First-principles data

Compound	Space group	Case	Functional	Remark	Computed gap between filled and empty levels [eV]
Bi3SbTe6	R3m	Sn-for-Bi substitution (site 3 of 3), 16.7% Sn	DFT (LDA)	-	0.000
W2Se3Te	Cm	neutral antisite W on the Te sublattice, 24-atom cell	r2SCAN+rVV10	doubtful: the moment doesn't fit the electron count, so bands are partly filled on this k-mesh	0.000
Mg4GeSiO8	P3m1	neutral antisite Si on the Mg sublattice (site 1 of 2), 28-atom cell	PBE0@PBE	-	2.747
wurtzite indium(III) phosphide	P63mc	Ge-for-P substitution, 12.5% Ge	DFT-PBE	-	0.000
Hg5STe4	Imm2	Bi-for-Te substitution (site 1 of 2), 25% Bi	DFT-PBEsol	-	0.000
SiGe	R-3m	Al-for-Si substitution, under -1% of biaxial strain in the (0001) plane ({111} on the underlying cubic axes), 7.14% Al	DFT-PBEsol	-	0.000
zirconium titanium sulfide ZrTiS4	P-3m1	neutral antisite Zr on the Ti sublattice, 24-atom cell	optB86b-vdW	-	0.070
WMoS3Se	P3m1	neutral S monovacancy (site 2 of 3), 24-atom cell	DFT-PBE	-	0.189